Task: estimate the r2SCAN result for Zr2Te (space group C2/m).
Answer: mean interband ε2 from 800 to 2500 nm 33

Q: What does HSE06 give for Pt3NiFe (space group C2/c)?
A: The calculated band gap is 0.00 eV.